Computed values

At the HSE06 fit to orders level, V3O4 (vanadium oxide) (No. 109) (transition: Néel) shows a mean-field Néel temperature by the fit to orders in HSE06 of 686 K, a Curie-Weiss temperature by the fit to orders in HSE06 of -205 K, a magnon bandwidth by the fit to orders in HSE06 of 201 meV and a magnon speed by the fit to orders in HSE06 of 9.9 km/s.
At the HSE06 fit to orders level, MgV4O5 (I4/m) (transition: Néel) shows a mean-field Néel temperature by the fit to orders in HSE06 of 684 K and a Curie-Weiss temperature by the fit to orders in HSE06 of -1959 K.
At the HSE06 fit to orders level, CrSi2O5 (No. 12) (transition: Néel) shows a mean-field Néel temperature by the fit to orders in HSE06 of 681 K, a Curie-Weiss temperature by the fit to orders in HSE06 of -767 K, a magnon bandwidth by the fit to orders in HSE06 of 86 meV and a magnon speed by the fit to orders in HSE06 of 33.8 km/s.